Li8VO6 (R-3) (biaxially strained by +1.5% in the (0001) plane) was studied in GGA-PBE (remark: doubtful: the average over energy may be far from the value at the Fermi level itself, and can even change the other way), where its density of electronic states g(E) within roughly 0.4 eV on either side of the Fermi level equals 0.225 states/eV per atom.